- Hg1 S4 Sn1 Sr1 (No. 40): r²SCAN+rVV10 Sn–S nearest-neighbor distance 2.35 angstrom, Hg–S nearest-neighbor distance 2.44 angstrom, Sr–S nearest-neighbor distance 3.06 angstrom
- Al1 Ca1 La14 (No. 123): r2SCAN meta-GGA dNN(La–La) 3.51 angstrom, La–Al nearest-neighbor distance 3.55 angstrom, Ca–La nearest-neighbor distance 3.73 angstrom
- Al2 Mn1 Pd5 (No. 139): r2SCAN meta-GGA Pd–Al nearest-neighbor distance 2.56 angstrom, Mn–Pd nearest-neighbor distance 2.81 angstrom, dNN(Pd–Pd) 2.81 angstrom
- CuCrTiS4 (Imma): r2SCAN meta-GGA Cu–S nearest-neighbor distance 2.26 angstrom, Cr–S nearest-neighbor distance 2.41 angstrom, Ti–S nearest-neighbor distance 2.43 angstrom
- Na4UTe5 (I4/m): r²SCAN+rVV10 U–Te nearest-neighbor distance 2.95 angstrom, Na–Te nearest-neighbor distance 3.13 angstrom
- Ag1 Ge2 La1 S6 (No. 15): r2SCAN meta-GGA Ge–S nearest-neighbor distance 2.20 angstrom, Ag–S nearest-neighbor distance 2.42 angstrom, La–S nearest-neighbor distance 2.85 angstrom
- Fe1 La1 Ni1 (No. 74): r2SCAN meta-GGA dNN(Fe–Fe) 2.49 angstrom, Fe–Ni nearest-neighbor distance 2.66 angstrom, La–Ni nearest-neighbor distance 2.99 angstrom
- F1 O4 Se1 Tl3 (No. 215): r2SCAN meta-GGA Se–O nearest-neighbor distance 1.65 angstrom, Tl–F nearest-neighbor distance 2.84 angstrom, Tl–O nearest-neighbor distance 2.84 angstrom
- Sr6As2NS (P21/c): r²SCAN+rVV10 Sr–N nearest-neighbor distance 2.57 angstrom, Sr–S nearest-neighbor distance 2.90 angstrom, Sr–As nearest-neighbor distance 3.13 angstrom
- Zr8Fe2Zn (C2/m): r2SCAN meta-GGA Zr–Fe nearest-neighbor distance 2.44 angstrom, Zr–Zn nearest-neighbor distance 2.91 angstrom
- C4H4Al2Br6N2 (No. 14): r²SCAN+rVV10 C–H nearest-neighbor distance 1.08 angstrom, C–N nearest-neighbor distance 1.34 angstrom, Al–N nearest-neighbor distance 2.00 angstrom, Al–Br nearest-neighbor distance 2.26 angstrom
- In1 Na3 Pu3 Se8 (No. 166): r²SCAN+rVV10 In–Se nearest-neighbor distance 2.80 angstrom, Pu–Se nearest-neighbor distance 2.88 angstrom, Na–Se nearest-neighbor distance 2.99 angstrom
- Co1 Se6 Ti3 (No. 148): r2SCAN meta-GGA Co–Se nearest-neighbor distance 2.54 angstrom, Ti–Se nearest-neighbor distance 2.56 angstrom
- K3 Li1 Si4 (No. 62): r2SCAN meta-GGA dNN(Si–Si) 2.36 angstrom, Li–Si nearest-neighbor distance 2.57 angstrom, K–Si nearest-neighbor distance 3.39 angstrom
- B2 LuMg (No. 221): r2SCAN meta-GGA Lu–Mg nearest-neighbor distance 3.22 angstrom
- La1 Rb1 S4 Sn1 (No. 11): r²SCAN+rVV10 Sn–S nearest-neighbor distance 2.35 angstrom, La–S nearest-neighbor distance 2.93 angstrom, Rb–S nearest-neighbor distance 3.25 angstrom
- Ba3 Mg2 Sr1 (No. 99): r2SCAN meta-GGA Sr–Mg nearest-neighbor distance 3.65 angstrom, Ba–Mg nearest-neighbor distance 3.75 angstrom
- C9H14ClNO4 (No. 2): r²SCAN+rVV10 H–N nearest-neighbor distance 1.03 angstrom, C–H nearest-neighbor distance 1.08 angstrom, dNN(C–C) 1.39 angstrom, O–Cl nearest-neighbor distance 1.44 angstrom
- Ca1 Ni8 Sc3 (No. 160): r2SCAN meta-GGA dNN(Ni–Ni) 2.41 angstrom, Sc–Ni nearest-neighbor distance 2.80 angstrom, Ca–Ni nearest-neighbor distance 2.86 angstrom
- LaYAg2Bi4 (P4mm): r²SCAN+rVV10 Ag–Bi nearest-neighbor distance 2.95 angstrom, dNN(Bi–Bi) 3.19 angstrom, Y–Bi nearest-neighbor distance 3.27 angstrom, La–Bi nearest-neighbor distance 3.31 angstrom
- B4 C4 Hf7 (No. 71): r2SCAN meta-GGA dNN(B–B) 1.83 angstrom, Hf–C nearest-neighbor distance 2.21 angstrom, Hf–B nearest-neighbor distance 2.44 angstrom
- Co1 K1 O4 Ti1 (No. 82): r²SCAN+U Ti–O nearest-neighbor distance 1.82 angstrom, Co–O nearest-neighbor distance 1.84 angstrom, K–O nearest-neighbor distance 2.82 angstrom
- B2 Mo1 W1 (No. 109): r2SCAN meta-GGA dNN(B–B) 1.88 angstrom, W–B nearest-neighbor distance 2.31 angstrom, Mo–B nearest-neighbor distance 2.32 angstrom
- Bi1 Li3 Mn1 O6 (No. 5): r²SCAN+U Mn–O nearest-neighbor distance 1.90 angstrom, Li–O nearest-neighbor distance 1.95 angstrom, Bi–O nearest-neighbor distance 2.10 angstrom
- K2PuSnBr8 (P2/m): r²SCAN+U Sn–Br nearest-neighbor distance 2.71 angstrom, Pu–Br nearest-neighbor distance 2.82 angstrom, K–Br nearest-neighbor distance 3.18 angstrom
- Cu6 F11 O1 (No. 1): r2SCAN meta-GGA Cu–O nearest-neighbor distance 1.83 angstrom, Cu–F nearest-neighbor distance 1.89 angstrom
- Li1 O8 Se2 Tl1 (No. 12): r2SCAN meta-GGA Se–O nearest-neighbor distance 1.60 angstrom, Li–O nearest-neighbor distance 1.98 angstrom, Tl–O nearest-neighbor distance 2.22 angstrom
- K2 S6 U2 Zr1 (No. 12): r²SCAN+rVV10 Zr–S nearest-neighbor distance 2.61 angstrom, U–S nearest-neighbor distance 2.77 angstrom, K–S nearest-neighbor distance 3.15 angstrom
- C6H5IN2O2 (No. 2): r²SCAN+rVV10 H–N nearest-neighbor distance 1.01 angstrom, C–H nearest-neighbor distance 1.08 angstrom, O–N nearest-neighbor distance 1.23 angstrom, C–N nearest-neighbor distance 1.37 angstrom, dNN(C–C) 1.39 angstrom, C–I nearest-neighbor distance 2.10 angstrom
- Mn1 O4 Sr2 (No. 14): r²SCAN+U Mn–O nearest-neighbor distance 1.76 angstrom, Sr–O nearest-neighbor distance 2.44 angstrom
- Ag1 La2 Mg6 (No. 12): r2SCAN meta-GGA Mg–Ag nearest-neighbor distance 2.70 angstrom, La–Mg nearest-neighbor distance 3.37 angstrom
- KGaPaBr6 (P-31c): r²SCAN+rVV10 Pa–Br nearest-neighbor distance 2.81 angstrom, Ga–Br nearest-neighbor distance 3.06 angstrom, K–Br nearest-neighbor distance 3.25 angstrom